Computed values

| Crystal | Space group | Method | G [GPa] | Young's modulus [GPa] | Poisson ratio | Density ρ [g cm⁻³] | Inverse volume compressibility [GPa] | Universal anisotropy index A^U |
|---|---|---|---|---|---|---|---|---|
| thallium nickel selenide TlNi$_2$Se$_2$ | I4/mmm | r²SCAN | 20.5 | 53.7 | 0.31 | 7.88 | 46.8 | 0.79 |
| intermetallic CaAu$_2$ZnAl | I-4m2 | r²SCAN | 13.5 | 38.4 | 0.42 | 8.70 | 78.0 | 7.3 |
| Ti$_6$CO$_2$N$_3$ | C2/m | r²SCAN | 161 | 400 | 0.24 | 5.32 | 260 | 0.12 |
| intermetallic Li$_2$CdPb | Fm-3m | r²SCAN | 14.9 | 39.3 | 0.32 | 7.05 | 36.2 | 9.8 |
| intermetallic Ti$_5$Mn$_7$ | P-3m1 | r²SCAN | 68.8 | 151 | 0.10 | 6.02 | 62.6 | 0.33 |
| intermetallic CaMgPt$_2$Al$_2$ | P-3m1 | r²SCAN | 38.4 | 99.2 | 0.29 | 7.43 | 69.3 | 1.0 |
| BaMnCm$_2$S$_5$ | I4/mcm | r²SCAN | 33.8 | 86.3 | 0.28 | 6.72 | 64.2 | 0.08 |
| CuCdSe$_2$O$_6$ | P2$_1$/c | r²SCAN | 17.5 | 46.0 | 0.32 | 4.99 | 38.4 | 0.84 |